First-principles data

Formula & Space group & Theory & Remark & Undoped Seebeck coefficient (a, 300 K) [μV/K] & Undoped Seebeck coefficient (a, 600 K) [μV/K] & Undoped Seebeck coefficient (a, 900 K) [μV/K] & Undoped Seebeck coefficient (b, 300 K) [μV/K] & Undoped Seebeck coefficient (b, 600 K) [μV/K] & Undoped Seebeck coefficient (b, 900 K) [μV/K] \\
\hline
Ag2Te & P212121 & r²SCAN + spin-orbit coupling & The undoped crystal's own electrons and holes change the coefficient by 10 μV/K or more up to 10²⁰ per cm³ at 300 K, up to 10²⁰ at 600 K and up to 10²⁰ at 900 K, and the second set's often at heavier doping and lower temperature too. Those values, of which some even have their sign reversed, hang on the overlap, and on giving electrons and holes the same relaxation time. r2SCAN can close a real gap. HSE06 gives these bands no gap & 2 & -5 & -10 & -3 & -17 & -29 \\